First-principles data

[DFT (PBEsol)] CsO [Immm, no. 71], +1% biaxial strain in the (100) plane: static dielectric constant = 7.7
[DFT (PBEsol)] HfVSiGe [Pmm2]: longest distance from Hf to its first shell of neighbours = 2.976 Å
[DFT (PBEsol)] Ta3SiC4 [P-43m], +3% uniaxial strain along [001], other dimensions held: density of states within about 0.2 eV of the Fermi level = 0.573 states/eV per atom, energy relative to the unstrained cell = 10.43 meV/atom, uniaxial stress, positive in tension = 8.494 GPa
[DFT (PBEsol)] TaAs [P-62m, no. 189]: elastic constant C33 = 249.2 GPa, elastic constant C44 = 70.97 GPa, Poisson's ratio (Hill average) = 0.368, longitudinal speed of sound in a polycrystal = 4.324 km/s, transverse speed of sound in a polycrystal = 1.978 km/s, elastic Debye temperature = 245.1 K